DFT results

With DFT (r2SCAN), we obtain for one additional H atom incorporated in an amorphous Ti60Ni40 matrix (not ZPE-corrected, mean across cells) (remark: this method missed its lab check on diffusion barriers; a learned potential made the glass) a ΔE_sol per atom from H2(g) at the lowest-energy site of -0.79 eV. With ωB97X-D3(BJ), we obtain for the gas-phase TS connecting the reactants NH3 and cyclo[OSiH2OSiH2OSiH2OSiH2] with the product NH2SiH2OSiH2OSiH2OSiH2OH (singlet path; second reactant: a molecular model of a siloxane ring of four Si; surface modeled: silica) a H-N distance (breaking bond) of 1.09 Å, a H–N Mayer BO (bond being broken) of 0.79, a Si-O distance (breaking bond) of 2.34 Å, a Si–O Mayer BO (bond being broken) of 0.28, a H···O separation in the nascent bond of 1.51 Å and a Mayer bond order of the developing hydrogen–oxygen bond of 0.19. With r²SCAN with spin–orbit coupling, we obtain for molybdenum nickel phosphide (Mo2Ni6P3) [Pmmn, No. 59] (relaxed using the r2SCAN functional, a the shortest axis and b the longest) a ballistic conductance per unit area across the (111) plane of 0.368 ×10¹⁵ S/m². Calculations on an In atom (with a share of the trapped electrons; neighbours O at 2.07, 2.18 and 2.38 Å; nearest metal Ga at 2.81 Å; 4.03 Å from the defect) at an O vacancy holding one H (charge -1; as H on metal; the missing O was bonded to 3 In and 1 Zn; nearest metals In at 2.1 Å, Zn at 2.3 Å, In at 2.5 Å, In at 2.8 Å and Ga at 3.0 Å) in InGaZnO4 in the amorphous state with LAK on r²SCAN geometries (remark: such values missed their lab check, which had only other elements; a learned potential made the glass; it may ionize in a larger cell; metals trap two of the electrons, and in HSE06 such forms are almost never as stable as charge +1; includes a lasting rearrangement of the glass) yield a quadrupole coupling constant C_Q of ¹¹⁵In of -450 MHz and an EFG tensor asymmetry of 0.44. With ωB97M(2)//PBE0-D3(BJ), we obtain for the gas-phase reaction Mo(NtBu)2Br2 → Mo(NtBu)2Br + Br a bond-breaking enthalpy at 298 K of 360.7 kJ mol⁻¹. With r²SCAN+rVV10, we obtain for the band of the bend of OH bonded to two Al (the 4th highest in wavenumber of 4 such; one mode per cell) at the reacting site after the step O-H* + MoOCl4 → O-MoOCl3* + HCl on hydroxylated α-Al2O3(0001), with 15.3 bridging OH per nm² (1.4 nm² cell) (remark: such values missed their lab check in r2SCAN+rVV10; the product may have lower forms; less sure, as it couples to atoms that were held) a vibrational frequency in the harmonic approximation of 765 cm⁻¹. Calculations on initially clean, siloxane-capped alpha-quartz SiO2(0001) after adsorption of 1.4 × 10¹⁴ HCl molecules/cm² (A = 1.44 nm² per surface cell) with r²SCAN+rVV10 (remark: a rebuilt layer, which a real surface needn't reach) yield a ⟨q_Bader⟩ before modification, surface Si sites taking up 1 added Cl of 3.35 e, a post-modification mean Bader charge of surface Si bound to 1 added Cl of 3.30 e, a starting mean length of the surviving Si–O back bonds at surface Si to which 1 added Cl will be bonded of 1.607 Å and a mean d(Si–O) of intact back bonds, post-modification, surface Si with 1 added Cl of 1.610 Å. With ωB97M-V//r²SCAN+rVV10, we obtain for hexafluorobutadiene adsorbed on hydroxylated monoclinic HfO2(-111), with 2.3 terminal OH and 2.3 bridging OH per nm² (adsorbed as the whole molecule, 0.76 per square nanometre) (remark: not checked against measurements; a bond of the surface opens) an adsorption energy (negative if bound) of -1.22 eV.